Formula & System & Theory & Remark & Result & expt. \\
\hline
H2O/2OH defect from one additional water molecule in amorphous In-Ga-Zn-O (cation composition 1:3:6) & at a site beside a void where it rests at charge 0 as two hydroxyls, with O bonded to Ga at 1.86 Å, Ga at 1.90 Å, and O bonded to Zn at 1.97 Å, Zn at 2.04 Å, Zn at 2.07 Å, Fermi level at the conduction band minimum, against water vapour & DD-PBE0 & a learned potential made the glass; not checked against measurements, and a related check on crystals missed; without dispersion; one site in one model & formation energy of the defect in the 0 charge state -1.55 eV & - \\
a-InGaZnO (In:Ga:Zn = 2:1:1) & O atom (bonded to 1 In, 1 Ga and 2 Zn; 2.81 Å from the defect) at an O vacancy holding one H (charge -1; as H on metal; the missing O was bonded to 1 Ga and 2 Zn; nearest metals Zn at 1.6 Å, Ga at 1.6 Å, Zn at 2.2 Å, Zn at 2.6 Å and In at 3.3 Å) & HSE06 on r²SCAN geometries & such values missed their lab check; a learned potential made the glass; the structure isn't a minimum in HSE06; it may ionize in a larger cell; metals trap two of the electrons, and in HSE06 such forms are almost never as stable as charge +1 & ¹⁷O QCC (C_Q) 4.00 MHz & - \\
the reaction CH3CHC* → CH2CHC* + H* on Ni/Si-terminated NiSi(111) & - & rev-vdW-DF2 & - & d(C–H) at the transition state for the bond being cleaved 1.52 Å; transition-state imaginary-mode wavenumber with immobile slab atoms, sign dropped 891 1/cm; Bader charge on the adsorbate in the transition state (net) -1.59 e; ΔE$_{ZPE}$‡ for the forward reaction -0.17 eV & - \\
an isolated pair of neutral N and Hf atoms & lowest electronic state found, head-on collision, by centre-of-mass energy & scalar-relativistic MP2 & not checked against measurements; lacks spin-orbit coupling, which matters here; less sure, as one determinant describes the pair poorly & r$_{min}$ at 100 eV 0.845 Å & - \\
HfCl$_4$ precursor or reactant on a fluorinated α-Al$_2$O$_3$(0001) surface with 15.3 bridging fluorine atoms per nm² & not dissociated, surface concentration 0.73E14 cm-2 & r²SCAN+rVV10 & not checked against measurements & adsorption energy, defined as E(adsorbate/surface) − E(surface) − E(free adsorbate) -0.36 eV & - \\
methyl-terminated amorphous SiO$_2$ with residual OH (2.8 Si-CH$_3$ and 1.4 OH per nm²), a model of SiOCH & reaction OH* + FC6H4NH2 → C6H5FN* + H2O, 1.45 nm² periodic slab model & r²SCAN+rVV10 & one patch of a glass that a learned potential made; the slab may have a lower form & interatomic distance across the newly formed Si–N bond in the relaxed product 1.70 Å & - \\
reaction MoO2Cl2* + Si* → MoO2Cl* + SiCl* on Si-terminated hexagonal MoSi2(10-11) & - & optB88-vdW//rev-vdW-DF2 & this method puts whole depositions too far uphill & Δ$_r$E for separately adsorbed species -0.32 eV & - \\
fcc Li & - & RPBE & - & a-axis lattice constant 4.3824 Å & a = 4.4 Å (fcc, 78 K, cold worked) \\
otherwise H-covered Si(001)-2×1 & reaction Cl* + H* → HCl(g) (recombinative desorption) at the two atoms of one dimer (Si-Cl and Sn-H), 2.36 nm² cell & HSE06-D3(BJ)//r²SCAN+rVV10 with a ωB97M-V cluster correction & r2SCAN+rVV10 missed its lab check on barriers & forward activation energy 2.20 eV; E$_b$,rev referenced to the adsorbed products 0.15 eV; overall energy barrier including desorption (largest rise from any state to a later one) 2.42 eV & - \\
gas-phase dissociation InF3(py) → InF2(py) + F & py: pyridine & PBE0-D3(BJ)//ωB97X-D3(BJ) & not checked against measurements & BDE(0 K) 4.66 eV & - \\
β-Si$_3$N$_4$ & Ag$_{i}$, charge -1, atom: Ag with 5 Si at 2.51 to 3.08 Å and 9 N at 2.52 to 2.97 Å, part of the defect & HSE06 ΔSCF on r²SCAN geometries & such values missed their lab check, which had only other elements & Ag 3d core-level shift with respect to Ag_Si in the -3 charge state 2.42 eV & - \\
gaseous IrCl(OH) & name: chloro(hydroxo)iridium & ωB97M-V//ωB97X-D3(BJ) & a ground state's spin is unsure; spin-contaminated; not a one-electron transition, so may not be a spectrum's first strong band & positive-ion energy change on relaxing from the neutral's geometry -0.10 eV & - \\
a-InGaO (In:Ga = 3:1) & O atom (bonded to 3 In and 1 Ga; 2.73 Å from the defect) at an O vacancy holding one H (charge -1; as H on metal; the missing O was bonded to 3 In and 1 Ga; nearest metals In at 2.1 Å, Ga at 2.2 Å, In at 2.5 Å, In at 2.7 Å and In at 3.7 Å) & LAK on r²SCAN geometries & such values missed their lab check; a learned potential made the glass; it may ionize in a larger cell; metals trap two of the electrons, and in HSE06 such forms are almost never as stable as charge +1 & ¹⁷O QCC (C_Q) 0.92 MHz & - \\
Al(CH3CH(CH2)CH3)2(acac) adsorbed on Al/Sc-terminated Al3Sc(111) & acac: acetylacetonate & optB88-vdW//rev-vdW-DF2 & the same calculation in rev-vdW-DF2 missed its lab check on binding energies & harmonic ΔG$_{ads}$ at 200 °C, 10 Pa -0.13 eV; harmonic ΔG$_{ads}$ at 300 °C, 10 Pa 0.21 eV; harmonic ΔG$_{ads}$ at 400 °C, 10 Pa 0.55 eV & - \\
a-InGaO (In:Ga = 1:5) & O atom (neighbours Ga at 1.84 Å (which has 5 O), Ga at 1.88 Å (5 O), Ga at 1.95 Å (4 O); 2.47 Å from the defect) at an O vacancy holding one H (charge -1; as H on metal; the missing O was bonded to 3 Ga; nearest metals Ga at 2.1 Å, Ga at 2.2 Å, Ga at 2.3 Å, Ga at 3.1 Å and Ga at 3.7 Å) & LAK ΔSCF on r²SCAN geometries & not checked against measurements; a learned potential made the glass; metals trap two of the electrons, and in HSE06 such forms are almost never as stable as charge +1; includes a lasting rearrangement of the glass; without the cell's charged background, about 0.2 eV higher per unit of positive charge & O 1s XPS binding energy shift vs. the mean over O atoms in the defect-free film -0.05 eV & - \\
InGaZnO$_4$ in the amorphous state & O atom (neighbours Ga at 1.83 Å (which has 4 O), Ga at 1.90 Å (3 O), Zn at 1.93 Å (4 O); 3.5 Å from the defect) at an O vacancy holding one H (charge -1; as H on metal; the missing O was bonded to 2 Ga and 1 Zn; nearest metals Zn at 1.6 Å, Ga at 1.8 Å, Ga at 1.9 Å, Zn at 3.2 Å and In at 3.3 Å) & r²SCAN & such values missed their lab check; a learned potential made the glass; it may ionize in a larger cell; metals trap two of the electrons, and in HSE06 such forms are almost never as stable as charge +1 & ¹⁷O QCC (C_Q) 4.08 MHz; electric field gradient asymmetry parameter 0.25 & - \\